1. luzonite Ga3AlAs4 (P-43m, no. 215): r²SCAN bulk modulus K 73 GPa
2. Ba5Rh6O18 (Im-3, no. 204): r²SCAN bulk modulus K 114 GPa
3. Tm3Pd4Ge4 (Immm, no. 71): r²SCAN bulk modulus K 128 GPa
4. TaMo3 (Fm-3m, no. 225): r²SCAN bulk modulus K 258 GPa